Calculated properties

Hf3Zn2 (space group P4/mmm, no. 123) was studied in r2SCAN, where its average volume per atom equals 18.6 Å^3/atom.
Within r2SCAN, Sr12MgZn5 (space group Immm, no. 71) is found to have an average volume per atom of 39.7 Å^3/atom.
Within r2SCAN, Co13Ni2 (space group P-1, no. 2) is found to have an average volume per atom of 10.9 Å^3/atom.
Ca4Pt2Au (space group R-3m, no. 166) was studied in r2SCAN, where its average volume per atom equals 24.6 Å^3/atom.
Within r2SCAN, TlTiVO6 (space group P42nm, no. 102) is found to have an average volume per atom of 11.3 Å^3/atom.
Within r2SCAN, AuRuF6 (space group R-3, no. 148) is found to have an average volume per atom of 14.5 Å^3/atom.
Within r2SCAN, CaAu5Zn2 (space group Immm, no. 71) is found to have an average volume per atom of 19.3 Å^3/atom.
Within r2SCAN+U, Bi2NpO6 (space group Pnnm, no. 58) is found to have an average volume per atom of 17.0 Å^3/atom.
Y10Ga3As3 (space group P-62m) was studied in r2SCAN, where its average volume per atom equals 25.2 Å^3/atom.
Within r2SCAN, La6Au2CO (space group P21/c, no. 14) is found to have an average volume per atom of 26.2 Å^3/atom.
BaMgAu (space group P4/nmm, no. 129) was studied in r2SCAN, where its average volume per atom equals 30.4 Å^3/atom.
Within r2SCAN, Ag4AuGa3 (space group I4/mmm) is found to have an average volume per atom of 17.0 Å^3/atom.